Simulation summary

1. tetragonal ScIrPdIn (I-4m2, #119): HSE06 formation enthalpy -0.91 eV per atom